{"formula": "CaPbCrNbO6", "sg": "F-43m", "case": "on the lattice of SrPbCrNbO6", "xc": "PBE0", "largest on-site spin moment [μ_B]": 2.807}
{"formula": "AlGaInO6Sc", "sg": "#8", "case": "+1.6% uniaxial strain along [010]", "xc": "PET-MAD-S 1.6 (machine-learned potential)", "mean atomic volume [Å³ per atom]": 11.9}
{"formula": "CFKMnO3", "sg": "#187", "xc": "DFT-LDA", "remark": "not the ground state", "total magnetic moment per atom [μB per atom]": 0.71}
{"formula": "WC-type molybdenum mononitride", "sg": "#187", "case": "-2% uniaxial strain along [1-100]", "xc": "DFT (PBE)", "D(E) averaged from about 0.2 eV below to about 0.2 eV above E_F [states/eV per atom]": 0.554, "average Fermi velocity [10⁵ m/s]": 6.233, "strain energy E_s [meV per atom]": 6.988, "longitudinal stress in uniaxial tension (+) or compression (−) [GPa]": -10.90}
{"formula": "CuPt-ordered As2GaIn", "xc": "SevenNet-0+D3(BJ) (machine-learned potential)", "mean atomic volume [Å³ per atom]": 25.7}
{"formula": "AlGaP2", "sg": "P3m1", "xc": "PET-MAD-S 1.6 (machine-learned potential)", "mean atomic volume [Å³ per atom]": 20.4}
{"formula": "Bi2Ga4PSb", "sg": "#121", "case": "at 1 GPa", "xc": "DFT (PBEsol)", "mean atomic volume [Å³ per atom]": 27.0}
{"formula": "Al7GaP8", "sg": "#6", "xc": "DFT (PBEsol)", "electron effective mass m* [mₑ]": 0.33}